DFT results

## tetragonal MnRh2Zr (111) (space group #123), MnRh2Zr-terminated, with MnRh2Zr beneath
DFT (r2SCAN) results
moment within spheres of topmost atoms (Mn): 4.21 μB
moment within spheres of topmost atoms (Rh): 0.27 μB

## fluorite CaF2, nearest-neighbor La(Ca)–H(i) pair
PBE0 results
remark: the host may rearrange around La_Ca–H_i(-1); the host may rearrange around La_Ca–H_i(-2)
transition level above valence band (-1/-2): 9.78 eV